DFT results

We ran ωB97M-V/SMD//B3LYP-D4 on the reaction in which H2O2 in water oxidizes the gallium–phosphorus bond of the GaP model cluster Ga(OH)2(H2O)-PH2 (3 further explicit waters, etchant at 1 mol/L, multistep oxidation) (remark: this method missed its lab check; in ωB97M-V/SMD it lies below a neighboring minimum, so is no barrier from that side; includes the metal's uptake of water; the metal may hold too few waters) and found that its Gibbs energy of the third transition state relative to the separated reactants (Ga-P breaks, 25 °C) is -313.9 kJ/mol.
We ran LC-ωPBE-D3(BJ)/SMD//B3LYP-D4 on Si–N bond scission by aqueous HF/HCl in the SiN_x model cluster Si(NH2)3-N(SiH3)2 (3 further explicit waters, etchant at 1 mol/L, its parts already together, associative path) (remark: this method missed its lab check; in ωB97M-V/SMD it lies below a neighboring minimum, so is no barrier from that side) and found that its Gibbs energy of the third transition state relative to the separated reactants (H transfer, 25 °C) is -84.1 kJ/mol.
We ran ωB97M-V/SMD//B3LYP-D4 on the cleavage of the Si–O bond by HF in water for the Si(OSiH3)F2-OSiH3 cluster model of SiO2 (4 further explicit waters, etchant at 1 mol/L, associative path) (remark: this method missed its lab check; in ωB97M-V/SMD it lies below a neighboring minimum, so is no barrier from that side) and found that its Gibbs energy of the third transition state relative to the separated reactants (H transfer, 25 °C) is 32.6 kJ/mol.
When Si–N bond cleavage by aqueous OH⁻ in the silicon nitride cluster model Si(NH2)3-NH2 (3 further explicit waters, etchant at 1 mol/L, associative path) is calculated with ωB97M-V/SMD//B3LYP-D4 (remark: this method missed its lab check; in ωB97M-V/SMD it lies below a neighboring minimum, so is no barrier from that side), the Gibbs energy of the third transition state relative to the separated reactants (Si-N breaks and H transfer, 25 °C) is 29.3 kJ/mol.
We ran LC-ωPBE-D3(BJ)/SMD//B3LYP-D4 on the aqueous cleavage of the Si-N bond of Si(NHSiH3)2F-NHSiH3 (a cluster model of silicon nitride) by water (helped by F⁻) (3 further explicit waters, etchant at 1 mol/L, associative path) (remark: this method missed its lab check; in ωB97M-V/SMD it lies below a neighboring minimum, so is no barrier from that side) and found that its Gibbs energy of the third transition state relative to the separated reactants (Si-N breaks, 25 °C) is 24.6 kJ/mol.
When the aqueous cleavage of the Si-O bond of SiF-O at a corner of the cage Si4O6, whose other corners bear H (a cluster model of SiO2) by water (3 further explicit waters, in pure water, associative path) is calculated with PBE0-D3(BJ)/SMD//B3LYP-D4 (remark: this method missed its lab check; in ωB97M-V/SMD it lies below a neighboring minimum, so is no barrier from that side), the Gibbs energy of the third transition state relative to the separated reactants (Si-O breaks and H transfer, 25 °C) is 13.1 kJ/mol.
When the aqueous cleavage of the Si-Si bond of SiH2(OH)-Si(SiH3)3 (a cluster model of silicon) by HF (3 further explicit waters, etchant at 1 mol/L, associative path) is calculated with ωB97M-V/SMD//B3LYP-D4 (remark: this method missed its lab check; in ωB97M-V/SMD it lies below a neighboring minimum, so is no barrier from that side), the Gibbs energy of the third transition state relative to the separated reactants (H transfer, 25 °C) is 36.5 kJ/mol.
When the aqueous cleavage of the Si-N bond of Si(OH)2-NH in the ring Si(OH)2NH(SiH2NH)2 (a cluster model of silicon nitride) by F⁻ (3 further explicit waters, etchant at 1 mol/L, associative path) is calculated with LC-ωPBE-D3(BJ)/SMD//B3LYP-D4 (remark: this method missed its lab check; in ωB97M-V/SMD it lies below a neighboring minimum, so is no barrier from that side), the Gibbs energy of the third transition state relative to the separated reactants (Si-N breaks and H transfer, 25 °C) is 68.3 kJ/mol.